Computed values

| Compound | Symmetry | Method | Remark | Result | observed |
|---|---|---|---|---|---|
| boron monoarsenide (BAs) | P63mc, No. 186 | r2SCAN | - | enthalpy of formation -0.1 eV per atom | - |
| AlMoF6 | R32, No. 155 | r2SCAN+U+rVV10 | - | density 4.16 g cm⁻³; energy relative to the most stable decomposition products 12 meV per atom | - |
| TiSiTe | P4/nmm | phonons alone in PBEsol, at 300 K, with spin-orbit coupling | - | phonon-limited electrical resistivity at 300 K including spin-orbit coupling 31.83 μΩ cm; electron mean free path at 300 K including spin-orbit coupling 20.2 nm | - |
| monoclinic copper monoxide | - | HSE06 with spin-orbit coupling where it matters, averaged at 300 K | without spin-orbit coupling | direction-averaged hole mass from HSE06 1.32 m_0 | hole mass 0.5 m_e (monoclinic, polycrystal, 4.2 K, polaron mass, photoexcited holes, 35 GHz, cyclotron resonance) |
| Hf2C | R-3m, No. 166 | r2SCAN+D4 | - | density 12.56 g cm⁻³; DOS at EF 0.646 per eV per atom | - |
| AuGaTe2 | I-42d | HSE06+D3 | - | net magnetic moment μ 0.0 μ_B/atom | - |
| NaSrCaGeN3 | C2/c, No. 15 | r2SCAN | - | density 4.19 g cm⁻³; energy relative to the most stable decomposition products 121 meV per atom; cohesion energy 3.90 eV per atom | - |
| MgZnSe2 | Pmn21, No. 31 | AMSET (on r2SCAN's bands) | - | photodiode electron mobility μn 248.0 cm²/Vs; μp in the photodiode 18.6 cm²/Vs | - |
| AlMoO3 | P21/m | r2SCAN+U | - | calculated energy gap 3.4 eV | - |
| monoclinic barium carbonate | P21/m, No. 11 | HSE06 | - | calculated direct gap Eg^dir 6.38 eV; calculated band-gap energy (incl. SOC) 6.26 eV; density 4.13 g cm⁻³; energy relative to the most stable decomposition products 11 meV per atom | BaCO3 (Pnma): density 4.3 g/cm³ (288 K) |
| SrCaNb2O6 | Pmn21, No. 31 | r2SCAN, from the optical spectrum | - | conduction-electron plasma energy 4.23 eV | - |
| VIrGe | F-43m, No. 216 | r2SCAN | - | enthalpy of formation -0.6 eV per atom | - |